| Formula | Symmetry | System | Functional | Remark | Result |
|---|---|---|---|---|---|
| near-interface oxygen vacancy in the a-Al2O3/ZnO(11-20) stack | - | 2.4 Å into the ZnO from interface 2, at a site bonded to 4 Zn | hybrid DFT (HSE06) | one site in one model | net spin polarization N↑ − N↓ in charge state +2 0.00 μ_B; nearest Zn–Zn spacing across the vacancy for q = +2 3.34 Å |
| layered hexagonal AlN alloyed with Li and Ta (4.17% and 4.17% of the cation sublattice, respectively), flat layers imposed | - | stress-free, one quasi-random Al44Li2Ta2N48 cell | HSE06 on r2SCAN+rVV10 geometries | not checked against measurements | relative energy with respect to the wurtzite phase 151.5 meV per formula unit |
| amorphous In-Ga mixed oxide with a molar In-to-Ga ratio of 2:1 | - | O atom (bonded to 1 In and 2 Ga; 3.84 Å from the defect) at interstitial H (charge +1; as a hydroxyl; nearest metals In at 2.5 Å, In at 2.6 Å, In at 2.8 Å, Ga at 2.9 Å and In at 3.0 Å) | LAK on r2SCAN geometries | such values missed their lab check; a learned potential made the glass; includes a lasting rearrangement of the glass | ¹⁷O quadrupolar coupling constant C_Q 4.66 MHz |
| Ta-site Y in amorphous Ta4N | - | mean over sites | PBEsol on r2SCAN geometries | not checked against measurements; a learned potential made the glass; only 2 sites gave a value; sites were chosen for an easy hop of the host's atom | binding energy with an adjacent tantalum vacancy, positive when binding is favorable 0.85 eV |
| amorphous Ga-Zn mixed oxide with a molar Ga-to-Zn ratio of 1:1 | - | O atom (bonded to 3 Ga; 2.78 Å from the defect) at an O vacancy holding two H (charge +2; as one H on metal and a hydroxyl; the missing O was bonded to 2 Ga and 1 Zn; nearest metals Ga at 1.5 Å, Zn at 2.4 Å, Ga at 2.5 Å, Zn at 3.1 Å and Zn at 3.3 Å) | DFT (r2SCAN) | not checked against measurements; a learned potential made the glass; without the cell's charged background, about 0.2 eV higher per unit of positive charge; with the core hole its sign may differ | initial-state O 1s core-level binding energy shift relative to the O average in the defect-free film 0.25 eV; defect-induced initial-state shift in the O 1s binding energy of the same atom 0.09 eV |
| β-Si3N4(0001) surface with 6.0 NH2 and 6.0 NH groups per nm² | - | C atom (in a molecule with no bond to the surface; bonded to 2 H, N and C; one of 8 alike) of intact adsorbed Hf(NEt2)4, coverage 0.67 per nm² | r2SCAN+rVV10 | - | length of the shortest carbon–hydrogen bond 1.09 Å; length of the longest carbon–hydrogen bond 1.10 Å; C-N bond distance 1.46 Å; internuclear distance of the carbon-carbon bond 1.53 Å; Δz above the uppermost heavy atom of the adsorbate-free surface 2.6 Å |
| amorphous SiOCN containing 11 atomic percent hydrogen (modeled as Si40O40N18C10H14) | - | reaction Si-C + H2S → Si-SH + H-C of one molecule with one Si-C bond, at one 1.88 Å bond picked as typical, with the attacked Si bonded to 2 O, 1 N and 1 C, and the leaving C to 2 H and 2 Si at angles of 106°, 106° and 129° to the bond | PBE0-D3(BJ) on r2SCAN+rVV10 geometries | not checked against measurements; the glass is a bond-switching model | energy of the molecular precursor state relative to the gas-phase molecule plus the empty glass 0.37 eV |
| amorphous In-Zn mixed oxide with a molar In-to-Zn ratio of 1:2 | - | O atom (bonded to 1 In and 3 Zn; 3.04 Å from the defect) at interstitial H (charge +1; as a hydroxyl; nearest metals Zn at 2.4 Å, Zn at 2.5 Å, Zn at 2.6 Å, In at 2.7 Å and Zn at 3.0 Å) | HSE06 on r2SCAN geometries | such values missed their lab check; a learned potential made the glass | ¹⁷O quadrupolar coupling constant C_Q -1.95 MHz |
| surface step Rh(acac)(CO)2* → Rh(CO)2* + acac* on the rhodium (111) surface predosed with 15.9 Zn per nm² | - | 1.57 nm² cell, acac: acetylacetonate | optB88-vdW//rev-vdW-DF2 | the same calculation in rev-vdW-DF2 missed its lab check on clean surfaces' barriers; the saddle is mainly another motion than the bond's breaking | forward barrier Ea,fwd, referenced to the adsorbed reactant 0.24 eV; transition-state level on the energy profile, with the gas-phase reactant as zero -0.84 eV |
| Pt2Si (diplatinum silicide) | #139 | N-vacancy pair (N_{i}–V_{Si}), in a hole beside the vacant site | RPBE | not checked against measurements | formation energy relative to that of off-center N on Si's site -0.58 eV; formation energy relative to the most stable N site in the extreme Pt-rich limit, where a native defect has zero formation energy 0.00 eV; formation energy relative to the most stable N site in the extreme Si-rich limit, where a native defect has zero formation energy 3.95 eV; relative formation energy of N (most stable site = 0) at chemical potentials midway between the two limits 1.87 eV |
| α-cristobalite SiO2(101) with 4.9 single silanols per nm² | - | surface O atom (bonded to H and Si, and to Zr of the adsorbate; 0.1 Å above the adsorbate-free surface's top heavy atom) beside the adsorbed product of the step O-Zr(NMe2)3* + O → O-Zr(NMe2)2(NMeCH2)* + OH (earlier: Zr(NMe2)4 binds at O-H and loses NMe2 as HNMe2), coverage 0.61 per nm² | HSE06 ΔSCF on r2SCAN+rVV10 geometries | its lab check passed, but had no case like this; the product may have lower forms | O 1s core ionization energy (relative to the vacuum level of the surface with no adsorbate, calibrated using one experimental peak) 538.94 eV; ΔEB(O 1s) relative to the substrate line 0.99 eV |
| fluorinated bixbyite In2O3(111), with 3.4 bridging F per nm² | - | recoil ejection of O from the surface, kick 25° from the outward normal at a random open azimuth to the O atom, which has 3 O-In bonds to the surface and lies 0.63 Å below the highest atom, 1.78 nm² cell at 0 K | HSE06 on r2SCAN geometries | not checked against measurements | energy to remove a neutral O atom to infinity without relaxation 6.05 eV |
| bare anatase TiO2(101) slab | - | ordered monolayer of the phosphonic acid C7H9O3P (R-PO(OH)2 → RPO3H* + H*, R = benzyl, H* on a surface anion), 2.58 molecules per nm², 1 per cell | optB88-vdW on rev-vdW-DF2 geometries | this kind of calculation missed its lab check; such changes were mostly too negative; protons moved, so the layer isn't quite the equation's product | surface-dipole contribution to the work function change on coating (vacuum-level step, no band bending) -0.44 eV |
| amorphous W36Si14N50 with one added Re atom | - | relaxed from the largest voids, mean over sites | DFT (r2SCAN) | not checked against measurements; a learned potential made the glass; the glass settled further at some sites | solution energy with bulk rhenium as the reference state 1.29 eV |
| the reaction CH3OH* → CH2OH* + H* on Ru(0001) precovered with 1.3 dmbd per nm² | - | 1.59 nm² cell, dmbd: 2,3-dimethylbutadiene | r2SCAN+rVV10//rev-vdW-DF2 | not checked against measurements | reaction energy with each species adsorbed separately -0.26 eV |
| hydroxylated monoclinic HfO2(-111) surface (2.3 terminal OH/nm², 2.3 bridging OH/nm²) | - | surface Hf atom (bonded to 6 O, and to O of the adsorbate; 1.6 Å below the adsorbate-free surface's top heavy atom) beside the adsorbed product of the step O-Sn(NMe2)3* + H2O → O-Sn(NMe2)2(OH)* + HNMe2 (earlier: Sn(NMe2)4 binds at O-H and loses NMe2 as HNMe2), coverage 0.76 per nm² | HSE06 ΔSCF on r2SCAN+rVV10 geometries | its lab check passed, but had no case like this; the product may have lower forms; less sure for a transition metal in a compound | ΔEB(Hf 4f7/2) relative to the substrate line 0.21 eV |